Simulation summary

formula  case  method  remark  result
amorphous phase of In-Ga-Zn-O with 2:1:3 cation stoichiometry  Zn atom (bonded to 4 O; to 5 O without the defect; 2.47 Å from the defect) at an O vacancy holding two H (charge 0; as two H on metals; the missing O was bonded to 3 In and 1 Zn; nearest metals In at 2.0 Å, In at 2.1 Å, Zn at 2.5 Å, In at 2.6 Å and Zn at 3.2 Å)  HSE06 on r²SCAN geometries  such values missed their lab check; a learned potential made the glass  ⁶⁷Zn quadrupolar coupling constant C_Q 21.5 MHz
amorphous indium zinc oxide with an atomic In:Zn ratio of 1:5  Zn atom (neighbours O at 1.81, 1.90 and 1.94 Å; nearest metal Zn at 2.70 Å; 2.26 Å from the defect) at interstitial H (charge +1; as a hydroxyl; nearest metals Zn at 2.3 Å, Zn at 2.4 Å, Zn at 2.6 Å, Zn at 2.7 Å and Zn at 2.8 Å)  DFT-r2SCAN  such values missed their lab check; a learned potential made the glass; includes a lasting rearrangement of the glass  ⁶⁷Zn quadrupolar coupling constant C_Q 56.3 MHz; η (EFG) 0.53
amorphous gallium zinc oxide with an atomic Ga:Zn ratio of 1:1  Zn atom (neighbours O at 1.93, 1.97, 2.23 and 2.35 Å; H at 1.66 Å; nearest metal Ga at 2.76 Å; 1.66 Å from the defect) at interstitial H (charge -1; as H on metal; nearest metals Zn at 1.7 Å, Ga at 1.8 Å, Zn at 2.6 Å, Ga at 2.7 Å and Zn at 2.7 Å)  HSE06 on r²SCAN geometries  such values missed their lab check; a learned potential made the glass; usually not the lowest form at this charge  ⁶⁷Zn quadrupolar coupling constant C_Q -23.8 MHz; η (EFG) 0.86
amorphous In-Zn oxide (In:Zn = 1:3)  Zn atom (bonded to 4 O; to 5 O without the defect; 2.66 Å from the defect) at an O vacancy with one H 3.4 Å away (charge -1; as H on metal; the missing O was bonded to 3 In and 1 Zn; the metals nearest to the vacant site are In at 1.7 Å, Zn at 2.0 Å, Zn at 2.2 Å, Zn at 2.7 Å and Zn at 3.0 Å)  HSE06 on r²SCAN geometries  such values missed their lab check; a learned potential made the glass; it may ionize in a larger cell; metals trap two of the electrons, and in HSE06 such forms are almost never as stable as charge +1  ⁶⁷Zn quadrupolar coupling constant C_Q 14.8 MHz
amorphous gallium zinc oxide with an atomic Ga:Zn ratio of 5:1  Zn atom (bonded to 4 O; 3.58 Å from the defect) at an O vacancy holding one H (charge +1; as H on metal; the missing O was bonded to 3 Ga; nearest metals Ga at 1.9 Å, Ga at 2.0 Å, Ga at 2.1 Å, Ga at 3.0 Å and Ga at 3.5 Å)  HSE06 on r²SCAN geometries  such values missed their lab check; a learned potential made the glass  ⁶⁷Zn quadrupolar coupling constant C_Q -28.0 MHz
amorphous gallium zinc oxide with an atomic Ga:Zn ratio of 1:2  Zn atom (bonded to 4 O at 1.91 to 2.03 Å), defect-free quenched configuration #6  HSE06 on r²SCAN geometries  such values missed their lab check; a learned potential made the glass; the sign means little, as η is near 1  ⁶⁷Zn quadrupolar coupling constant C_Q -16.9 MHz
amorphous In-Ga-Zn oxide (In:Ga:Zn = 1:3:6)  Zn atom (bonded to 4 O; 3.82 Å from the defect) at an O vacancy (charge 0; the missing O was bonded to 1 Ga and 2 Zn; nearest metals Zn at 1.3 Å, Ga at 1.6 Å, Ga at 2.8 Å, Zn at 2.9 Å and Zn at 3.4 Å)  DFT-r2SCAN  such values missed their lab check; a learned potential made the glass  ⁶⁷Zn quadrupolar coupling constant C_Q -19.3 MHz; η (EFG) 0.32
amorphous Ga-Zn oxide (Ga:Zn = 1:5)  Zn atom (bonded to 3 O; to 4 O without the defect; 2.47 Å from the defect) at an O vacancy (charge 0; the missing O was bonded to 4 Zn; nearest metals Zn at 1.5 Å, Zn at 1.8 Å, Zn at 1.9 Å, Zn at 2.5 Å and Zn at 3.3 Å)  HSE06 on r²SCAN geometries  such values missed their lab check; a learned potential made the glass  ⁶⁷Zn quadrupolar coupling constant C_Q 44.1 MHz
low-density amorphous structure of InGaZnO₄ at 5.24 grams per cubic centimetre  Zn atom (bonded to 3 O and 1 H; to 4 O without the defect; 1.82 Å from the defect) at an O vacancy holding two H (charge 0; as two H on metals; the missing O was bonded to 1 In, 1 Ga and 1 Zn; nearest metals Ga at 1.7 Å, Zn at 2.0 Å, In at 2.6 Å, Zn at 3.0 Å and In at 3.6 Å)  DFT-r2SCAN  such values missed their lab check; a learned potential made the glass; includes a lasting rearrangement of the glass  ⁶⁷Zn quadrupolar coupling constant C_Q 28.3 MHz; η (EFG) 0.48
amorphous phase of In-Ga-Zn-O with 5:1:6 cation stoichiometry  Zn atom (bonded to 4 O; 2.44 Å from the defect) at interstitial H (charge +1; as a hydroxyl; nearest metals Zn at 2.4 Å, Zn at 2.4 Å, In at 2.6 Å, Ga at 2.7 Å and In at 2.9 Å)  DFT-r2SCAN  such values missed their lab check; a learned potential made the glass  ⁶⁷Zn quadrupolar coupling constant C_Q 19.2 MHz; η (EFG) 0.75
amorphous phase of In-Ga-Zn-O with 3:2:1 cation stoichiometry  Zn atom (bonded to 5 O; 3.48 Å from the defect) at an O vacancy (charge +2; the missing O was bonded to 1 In, 2 Ga and 1 Zn; nearest metals In at 2.3 Å, Ga at 2.3 Å, Ga at 2.4 Å, Zn at 2.9 Å and Ga at 3.0 Å)  DFT-r2SCAN  such values missed their lab check; a learned potential made the glass; the sign means little, as η is near 1  ⁶⁷Zn quadrupolar coupling constant C_Q -14.4 MHz; η (EFG) 0.92
amorphous phase of In-Ga-Zn-O with 3:1:1 cation stoichiometry  Zn atom (bonded to 5 O; to 4 O without the defect; 3.68 Å from the defect) at an O vacancy with one H 3.6 Å away (charge -1; as H on metal; the missing O was bonded to 2 In and 1 Zn; the metals nearest to the vacant site are In at 1.6 Å, In at 2.1 Å, In at 2.2 Å, Zn at 2.6 Å and Zn at 3.1 Å)  HSE06 on r²SCAN geometries  such values missed their lab check; a learned potential made the glass; it may ionize in a larger cell; metals trap two of the electrons, and in HSE06 such forms are almost never as stable as charge +1  ⁶⁷Zn quadrupolar coupling constant C_Q -16.0 MHz
amorphous phase of In-Ga-Zn-O with 1:1:2 cation stoichiometry  Zn atom (bonded to 5 O at 2.03 to 2.43 Å), defect-free quenched configuration #8  DFT-r2SCAN  such values missed their lab check; a learned potential made the glass  ⁶⁷Zn quadrupolar coupling constant C_Q 29.1 MHz; η (EFG) 0.18
amorphous In-Ga-Zn oxide (In:Ga:Zn = 5:1:3)  Zn atom (bonded to 4 O; 3.43 Å from the defect) at an O vacancy holding two H (charge 0; as two H on metals; the missing O was bonded to 2 In, 1 Ga and 1 Zn; nearest metals Zn at 2.1 Å, Ga at 2.1 Å, In at 2.2 Å, In at 2.3 Å and In at 3.4 Å)  HSE06 on r²SCAN geometries  such values missed their lab check; a learned potential made the glass  ⁶⁷Zn quadrupolar coupling constant C_Q -29.1 MHz
amorphous indium zinc oxide with an atomic In:Zn ratio of 2:1  Zn atom (bonded to 5 O; 3.43 Å from the defect) at an O vacancy (charge +2; the missing O was bonded to 3 In; nearest metals In at 1.9 Å, In at 2.2 Å, In at 2.5 Å, In at 3.0 Å and In at 3.2 Å)  HSE06 on r²SCAN geometries  such values missed their lab check; a learned potential made the glass  ⁶⁷Zn quadrupolar coupling constant C_Q 26.4 MHz
amorphous indium zinc oxide with an atomic In:Zn ratio of 1:2  Zn atom (with a share of the trapped electrons; neighbours O at 2.01, 2.04 and 2.04 Å; nearest metal Zn at 2.45 Å; 1.74 Å from the defect) at an O vacancy holding one H (charge -1; as H on metal; the missing O was bonded to 4 Zn; nearest metals Zn at 1.7 Å, Zn at 1.7 Å, Zn at 1.9 Å, Zn at 2.3 Å and Zn at 3.2 Å)  LAK on r²SCAN geometries  such values missed their lab check; a learned potential made the glass; it may ionize in a larger cell; metals trap two of the electrons, and in HSE06 such forms are almost never as stable as charge +1  ⁶⁷Zn quadrupolar coupling constant C_Q -13.0 MHz; η (EFG) 0.38